Formula  Space group  Case  Method  Remark  Result
As1 S1  P2₁2₁2₁, #19  neutral sulfur self-interstitial, As-rich limit, 32-atom supercell  HSE06+D3(BJ)  doubtful: it includes the strain energy of another functional's geometry  E_f -0.3 eV
Ga2 N7 Sc5  C2/m, #12  neutral nitrogen vacancy (site 4 of 4), supercell size: 42 atoms  GGA-PBEsol  doubtful  calculated largest spacing between adjacent energy levels near the Fermi level 0.324 eV